crystal	case	method	remark	net Mo atom uptake per ALD cycle at 100 °C [atoms/nm²]
thermal atomic layer deposition of molybdenum on Mo(110) from Mo(η3-allyl)Cp(CO)2 with N2H4 as the co-reactant	doses: 10 Pa for 2 s then 100 Pa for 10 s, with 5 s purges	a mean-field microkinetic model on rev-vdW-DF2 (worse than guessing on published processes)	this model missed its lab check; the precursor already loosens a ligand as it lands; the model has no sink for the precursor's carbon, so any that stays limits growth; saturation is unsure, as dense layers rebuild the surface; no growth of Mo, with solid C favoured; that may be false, as this functional puts deposition too far uphill; not yet steady	0.00